DFT results

Interstitial Ta in alpha-Al2O3 [R-3c] (net spin 2 μB at charge +1 and 1 μB at charge 0) was studied in r2SCAN + one-dimensional multiphonon theory with HSE06 coupling (remark: other routes probably dominate; such values missed their lab check badly, and real capture can be far faster), where its direct NMP electron capture cross section, 300 K, charge state +1 equals 1.5e-15 cm².
Within DD-PBE0 on HSE06 geometries, Sr on Hf's site next to W on Hf's site in HfZrO4 [Pc] (polar orthorhombic phase, Hf and Zr in alternate (001) planes, charge +1, spin 1/2, about C1 symmetry) (remark: this charge is never the stable one) is found to have a summed spin population Σρ(Hf) of -0.02 electrons, a summed spin population Σρ(O) of 1.00 electrons, a summed spin population Σρ(Sr) of 0.02 electrons, a summed spin population Σρ(W) of 0.00 electrons and a summed spin population Σρ(Zr) of -0.01 electrons.
Within r2SCAN molecular dynamics, one impact of a neutral 5 eV F atom on rearranged form of amorphous SiO2 with F (incident along the normal, on a line that passes 0.56 Å from F 1.4 Å below the top and 0.92 Å from Si 2.3 Å below the top, slab at 0 K, depths below the host's highest atom, negative above it) (remark: one trajectory, not a mean; a learned potential made the glass) is found to have a distance between the projectile and the closest atom at time 1.3 fs of 2.85 Å, a distance between the projectile and the closest atom at time 10.1 fs of 2.23 Å, a distance between the projectile and the closest atom at time 19 fs of 1.64 Å, a distance between the projectile and the closest atom at time 23.7 fs of 1.49 Å, a distance between the projectile and the closest atom at time 37.5 fs of 2.11 Å and a distance between the projectile and the closest atom at time 58.8 fs of 1.67 Å.
Within HSE06, a Si vacancy with 2 N in place of 2 C beside it near the interface of SiO2 on the polar faces of 4H-SiC (3.2 Å into the 4H-SiC from interface 1, the Si face, (0001), of 4H-SiC against SiO2) (remark: one site in one model; a broken-symmetry spin state; this method missed its lab check) is found to have a (0/-1) charge transition level above the VBM of 4H-SiC of 1.41 eV.